DFT results

HSE06 on r2SCAN geometries gives an O atom (bonded to 1 In and 2 Ga; 3.64 Å from the defect) at an O vacancy (charge +2; the missing O was bonded to 1 In, 2 Ga and 1 Zn; nearest metals Ga at 2.3 Å, In at 2.4 Å, Ga at 2.5 Å, Ga at 2.8 Å and Zn at 2.9 Å) in InGaZnO4 in the amorphous state (remark: such values missed their lab check; a learned potential made the glass) a ¹⁷O C_Q of 5.29 MHz.